Calculated properties

B2Al3P2As3 in Imm2, No. 44 by revTPSS => enthalpy of formation -0.13 eV/atom
ordered Hf0.25Zr0.25Ti0.5O2 in Pm, No. 6 by r2SCAN meta-GGA (remark: doubtful: it includes the strain energy of another functional's geometry) => enthalpy of formation -3.46 eV/atom
CaB6 (calcium boride) in Pm-3m, No. 221 by DFT (PBEsol) => enthalpy of formation -0.39 eV/atom; vs experimental value: formation enthalpy = -28.6 kcal/mol (298 K)
TiSiC2 in P3m1, No. 156 by DFT (PBE) => enthalpy of formation -0.14 eV/atom
Ba2ScTaO6 in P4/mmm, No. 123 by r2SCAN meta-GGA => enthalpy of formation -3.44 eV/atom
Ta2MoCo9 in R3m, No. 160 by r2SCAN meta-GGA (remark: doubtful: it includes the strain energy of another functional's geometry) => enthalpy of formation 0.00 eV/atom
ordered In0.4Ga0.4Al0.2P in R3m, No. 160 by PET-OMat-S (machine-learned potential) => enthalpy of formation -0.36 eV/atom
NbTi3O8 in C2/m by DFT (PBEsol) => enthalpy of formation -3.01 eV/atom
Hg2Zn5S6Te in R3m, No. 160 by PET-OMat-S (machine-learned potential) => enthalpy of formation -0.52 eV/atom
ZnGeAs2 (zinc germanium diarsenide) in P-4m2, No. 115 by DFT (PBE) => enthalpy of formation -0.14 eV/atom; vs experimental value: ZnGeAs2 (I-42d): formation enthalpy = -73.2 kJ/mol, or -0.19 eV/atom
NbMnB in P-62m by DFT (PBE) => enthalpy of formation -0.60 eV/atom
Hf2ZrSiO8 in I-4m2 by DFT (PBE) => enthalpy of formation -3.18 eV/atom
LaTaP2F2 in R-3m by r2SCAN meta-GGA (remark: doubtful: it includes the strain energy of another functional's geometry) => enthalpy of formation -1.63 eV/atom
K2AgGaCl6 in Fm-3m, No. 225 by DFT (PBEsol) => enthalpy of formation -1.37 eV/atom
CoNiGe4 in P4/nmm, No. 129 by DFT (PBE) => enthalpy of formation -0.16 eV/atom
In3NPAs in Imm2, No. 44 by rSCAN (remark: doubtful: it includes the strain energy of another functional's geometry) => enthalpy of formation -0.13 eV/atom